Computed values

compound	case	method	greatest force pulling the Al back [eV/Å]	rise of the Al at the greatest force [Å]	angle of its flight from the normal (as the Al comes clear) [degrees]	kinetic energy of its lateral motion (as the Al comes clear) [eV]	kinetic energy of the slab (as the Al comes clear) [eV]	largest displacement in the slab (as the Al comes clear) [Å]
bare Al(111)	recoil ejection of Al from the surface, kick 25° from the outward normal at a random open azimuth to the Al atom, which has 9 Al-Al bonds to the surface and is outermost, 0.83 nm² cell at 0 K, one trajectory after a recoil of 5.38 eV	r²SCAN molecular dynamics	1.18	2.96	51	0.63	0.12	0.51